Simulation summary

formula; case; theory; remark; result
thermal atomic layer deposition of MoSi2 on the Si-terminated (10-11) surface of hexagonal MoSi2 using MoCl4 followed by SiH3N(CH3)2; doses: 10 Pa for 2 s then 100 Pa for 10 s, with 5 s purges; a mean-field microkinetic model on optB88-vdW//rev-vdW-DF2 (worse than guessing on published processes); "this model missed its lab check; some by-products' volatility is assumed; saturation is unsure, as dense layers rebuild the surface; self-limited growth, off the film's composition, with solid C favoured; the amount may depend on the film's assumed reach"; "net Mo loading per cycle at T = 400 °C 2.4 atoms/nm²; net Si loading per cycle at T = 400 °C 0.70 atoms/nm²"
thermal ALD of Mo on Mo(111) from Mo(PhEt)2, then O2; doses: 10 Pa for 2 s then 100 Pa for 10 s, with 5 s purges, PhEt: ethylbenzene; a mean-field microkinetic model on rev-vdW-DF2 (worse than guessing on published processes); "this model missed its lab check; the growth of metal is probably false, as such processes give oxides; the precursor already loosens a ligand as it lands; the model has no sink for the precursor's carbon, so any that stays limits growth; saturation is unsure, as dense layers rebuild the surface; self-limited growth, with solid MoO2 favoured"; net Mo loading per cycle at T = 300 °C 20 atoms/nm²